First-principles data

* Ga7Se10 (space group #155), electron carriers: HSE06 highest power factor over relaxation time (300 K) 14 ×10¹⁰ W/(m K² s), highest power factor over relaxation time (600 K) 21 ×10¹⁰ W/(m K² s), highest power factor over relaxation time (900 K) 25 ×10¹⁰ W/(m K² s)
* Zn5Te4Se (space group P3m1), electrons: HSE06 + spin-orbit coupling highest power factor over relaxation time (300 K) 1.5 ×10¹⁰ W/(m K² s), highest power factor over relaxation time (600 K) 3.1 ×10¹⁰ W/(m K² s), highest power factor over relaxation time (900 K) 4.5 ×10¹⁰ W/(m K² s)
* C2H9NO6P2 (space group #2), mobile holes (h⁺): HSE06 + spin-orbit coupling highest power factor over relaxation time (600 K) 16 ×10¹⁰ W/(m K² s), highest power factor over relaxation time (900 K) 18 ×10¹⁰ W/(m K² s)
* Ir2ZnB2 (space group I4/mmm), holes: HSE06 + spin-orbit coupling highest power factor over relaxation time (300 K) 6.5 ×10¹⁰ W/(m K² s), highest power factor over relaxation time (600 K) 16 ×10¹⁰ W/(m K² s), highest power factor over relaxation time (900 K) 22 ×10¹⁰ W/(m K² s)
* CuP10 (space group #2), electron carriers: HSE06 + spin-orbit coupling highest power factor over relaxation time (900 K) 27 ×10¹⁰ W/(m K² s)
* BaAl2Ti2O8 (space group #147), electron carriers: HSE06 + spin-orbit coupling (remark: The electrons are so heavy that they may hop rather than move in bands, which the calculation assumes) highest power factor over relaxation time (300 K) 19 ×10¹⁰ W/(m K² s), highest power factor over relaxation time (600 K) 19 ×10¹⁰ W/(m K² s), highest power factor over relaxation time (900 K) 16 ×10¹⁰ W/(m K² s)
* La5B4N9 (space group #57), electron carriers: r2SCAN + spin-orbit coupling highest power factor over relaxation time (300 K) 10 ×10¹⁰ W/(m K² s), highest power factor over relaxation time (600 K) 20 ×10¹⁰ W/(m K² s), highest power factor over relaxation time (900 K) 24 ×10¹⁰ W/(m K² s)
* SnSb2Te4 (space group #166), mobile holes (h⁺): r2SCAN + spin-orbit coupling (remark: The undoped crystal's own electrons and holes change the coefficient by 10 μV/K or more up to 10¹⁸ per cm³ at 300 K, up to 10¹⁹ at 600 K and up to 10²⁰ at 900 K, and the second set's often at heavier doping and lower temperature too. Those values hang on the gap, and on giving electrons and holes the same relaxation time. r2SCAN usually makes a gap too narrow. HSE06 gives these bands a gap of 0.12 eV) highest power factor over relaxation time (300 K) 27 ×10¹⁰ W/(m K² s), highest power factor over relaxation time (600 K) 57 ×10¹⁰ W/(m K² s), highest power factor over relaxation time (900 K) 85 ×10¹⁰ W/(m K² s)